{"compound": "HgRb2SiSe4", "space_group": "No. 121", "method": "HSE", "calculated minimum direct band gap [eV]": 2.86, "calculated Eg (with SOC) [eV]": 2.72}
{"compound": "Pd2Ca2Ge", "space_group": "No. 43", "method": "r²SCAN", "volume [Å3/atom]": 21.4}
{"compound": "double perovskite Ba2YBiO6", "space_group": "Fm-3m", "method": "r²SCAN", "crystal density [g/cm3]": 6.96, "formation energy with respect to competing phases [meV per atom]": 7, "E_coh [eV atom⁻¹]": 5.40}
{"compound": "rynersonite (calcium metatantalate)", "system": "(201) slab", "method": "r²SCAN", "surface energy [J m-2]": 1.00}